Calculations on CaY$_2$Co$_4$Ga$_2$ in C2/m with r²SCAN yield a formation enthalpy of -0.28 eV/atom.
Calculations on CuTiPSe5 in P-1 with r²SCAN+rVV10 yield a formation enthalpy of -0.60 eV/atom.
With r²SCAN, we obtain for Hf$_4$NiGa in I422 a formation enthalpy of -0.35 eV/atom.
Calculations on RbAg$_2$F$_4$ in C2/c with r²SCAN yield a formation enthalpy of -1.76 eV/atom.
Calculations on CsTaCl$_2$F$_4$ in P4$_2$/mcm with r²SCAN yield a formation enthalpy of -2.95 eV/atom.
With r²SCAN, we obtain for Mg$_2$Ga$_5$ in C2/m a formation enthalpy of -0.03 eV/atom. When Mg2Ga5 (I4/mmm) is measured, the formation enthalpy is -69.3 kJ/mol (referred to solid Mg and solid Ga).
Calculations on (O$_2$)Bi$_2$F$_6$ in Cmce with r²SCAN+rVV10 yield a formation enthalpy of -2.04 eV/atom.
Calculations on Sr$_3$Ni$_7$N$_4$ in Immm with r²SCAN yield a formation enthalpy of -0.38 eV/atom.
With r²SCAN, we obtain for Mn$_3$Pd$_5$ in P4/mmm a formation enthalpy of -0.46 eV/atom.
Calculations on CsRbNaSb in P$\bar{3}$m1 with r²SCAN+rVV10 yield a formation enthalpy of -0.56 eV/atom.
With r²SCAN, we obtain for AuZnIn in F$\bar{4}$3m a formation enthalpy of -0.23 eV/atom.
With r²SCAN+U+rVV10, we obtain for C6H12MnO14P2 in P-1 a formation enthalpy of -1.18 eV/atom.
With r²SCAN, we obtain for Ca$_2$RuSn$_2$ in C2/m a formation enthalpy of -0.52 eV/atom.
Calculations on La4AsP2N in Cmcm with r²SCAN+rVV10 yield a formation enthalpy of -1.65 eV/atom.
Calculations on TaRuS$_4$ in Pmn2$_1$ with r²SCAN+rVV10 yield a formation enthalpy of -0.89 eV/atom.
With r²SCAN, we obtain for Tl2Ba3PuO9 in P-3m1 a formation enthalpy of -2.26 eV/atom.
Calculations on KCo$_3$Fe(PO$_4$)$_3$ in Pnnm with r²SCAN+U yield a formation enthalpy of -2.14 eV/atom.
Calculations on FeCoRh$_6$ in P4/mmm with r²SCAN yield a formation enthalpy of -0.04 eV/atom.
With r²SCAN, we obtain for CaLa2Cu2O7 in I4/mmm a formation enthalpy of -2.35 eV/atom.
Calculations on MgTiRuRh in F-43m with r²SCAN yield a formation enthalpy of -0.59 eV/atom.
Calculations on tetragonal RbLi₂PSe₄ in I4̄2m with r²SCAN+rVV10 yield a formation enthalpy of -0.95 eV/atom.
Calculations on Ta$_2$Nb$_3$W$_3$ in Immm with r²SCAN yield a formation enthalpy of -0.03 eV/atom.
Calculations on Mn$_3$Si$_4$ in I4/mmm with r²SCAN yield a formation enthalpy of -0.19 eV/atom.
Calculations on C$_{12}$H$_{10}$Br$_2$HgN$_2$ in P$\bar{1}$ with r²SCAN+rVV10 yield a formation enthalpy of -0.04 eV/atom.